First-principles data

Ir (#225), vacancy-mediated Os diffusion, Ir-site substitutional–vacancy pair, vacancy also on the Ir site; DFT (r2SCAN); osmium Bader net charge in the minimum-energy state 0.34 e; Os magnetic moment in the lowest-energy configuration 0 μB; relaxation volume Ω_rel of the lowest-energy state -5.5 Å³; minimum Os-Ir distance in the ground state 2.68 Å